| compound | space group | case | functional | remark | result |
|---|---|---|---|---|---|
| hexagonal HfPtGa | P6̄2c | Ta(Hf), 1-in-12 replacement | r2SCAN | - | lattice parameter a 7.100 angstrom; length of lattice vector c 7.051 angstrom; mean distance between the dopant and its 15 nearest neighbours 3.071 angstrom; change in cell volume per atom -0.540 % |
| tetragonal Ta₂MoAlN₂ | P4/nmm | neutral V(Ta) (site 2 of 2), calculated in a cell of 48 atoms | HSE06 | - | DOS near EF (about ±0.4 eV) 0.184 states/eV per atom |
| wurtzite MgS | P63mc | (11-20) surface, 14.1 Å film | r2SCAN | - | EA 2.63 eV |
| TlSe-type InGaTe₂ | I4/mcm | Co(Ga), 1-in-8 replacement | r2SCAN | doubtful: the moment doesn't fit the electron count, so bands are partly filled on this k-mesh | total spin moment per cell 3.103 μB; maximum local spin moment 2.341 μB |
| LaSnO | - | (100) slab, film thickness ~10 Å, plane indexed on the ordered lattice | PBEsol+U | doubtful | DOS near EF (about ±0.2 eV) 0.239 states/eV per atom |
| Cs2SnZn2Te4 | C2/m | - | HSE06 | - | ΔHf -0.76 eV per atom |
| monoclinic Zr₂Ta₂WC₅ | C2/m | Ti(Zr), 1-in-6 replacement | r2SCAN | - | DOS near EF (about ±0.4 eV) 0.270 states/eV per atom |
| monoclinic Al₆P₄AsSb | Pm | neutral Asᵢ, relative to the pure elements, supercell of 48 atoms | MACE-MPA-0 (machine-learned potential) | - | formation energy E_f 2.79 eV |
| trigonal RaCa₂Sb₂ (112̄0) | P3̄m1 | slab thickness = 10.3 Å | HISS+SOC | - | EA 2.39 eV |
| Sr2CoReO6 | P21/c | (010) surface, 5.5 Å film | PBEsol | not the ground state | calculated energy gap 0.00 eV |
| tetragonal RbPb₂Br₅ | I4/mcm | neutral V(Rb), relative to the pure elements, supercell of 32 atoms | r2SCAN+rVV10 | - | formation energy E_f 5.37 eV |
| orthorhombic K₃Ta₂NbO₉ | Cmmm | neutral Fᵢ, calculated in a cell of 30 atoms | HLE16 | - | total spin moment per cell 1 μB; maximum local spin moment 0.747 μB |
| tetragonal Sc₂Pt₄AlSi₃ | P4̄m2 | neutral Sc(Pt) (site 3 of 3), calculated in a cell of 40 atoms | MS-PBEl | - | DOS near EF (about ±0.4 eV) 0.479 states/eV per atom |
| monoclinic Lu₂S₃O | Cm | - | PBEsol | - | compression modulus 81 GPa |
| monoclinic SrN (001) | C2/m | slab thickness = 6.6 Å | r2SCAN | - | DOS near EF (about ±0.2 eV) 0.730 states/eV per atom |
| tetragonal Na₂HgSnSe₄ (100) | I4̄ | slab thickness = 16.8 Å | HSE06 | - | surface energy γ 0.22 J/m² |
| rhombohedral YTi₆Sn₄ (101̄1) | R3̄m | slab thickness = 9.6 Å | PBEsol | - | calculated energy gap 0.00 eV |
| orthorhombic HfSn₂GeO₈ | Immm | neutral Ge(Sn), relative to the pure elements, supercell of 24 atoms | LDA | doubtful: it includes the strain energy of another functional's geometry | formation energy E_f 0.59 eV |
| monoclinic Cu₄Hg₂PbGeS₆Se₂ | Cm | - | MACE-MPA-0 (machine-learned potential) | - | volume per atom 22.5 Å³/atom |
| monoclinic AsPN₂F₄ | Cm | - | rVV10 | - | volume per atom 14.4 Å³/atom |
| tetragonal Cd₄HgSeTe₄ | I4̄ | - | PET-OMat-S+D3(BJ) (machine-learned potential) | - | elastic tensor component C44 18.69 GPa; Poisson's ratio (Hill) 0.362; longitudinal wave speed cL in a polycrystal 3.068 km/s; transverse elastic wave velocity in the polycrystal 1.426 km/s; Debye characteristic temperature from elastic data 148.3 K |
| tetragonal Ta₂MoRh₉ | P4/mmm | - | v2-sregTM | - | DOS near EF (about ±0.4 eV) 0.631 states/eV per atom |
| monoclinic BiInTe₃ | P2₁/m | - | r2SCAN+D3(BJ) | - | volume per atom 39.6 Å³/atom |
| tetragonal LaCu₂GeSi | I4mm | neutral Cu(Si), calculated in a cell of 25 atoms | HSE06 | - | DOS near EF (about ±0.4 eV) 0.278 states/eV per atom |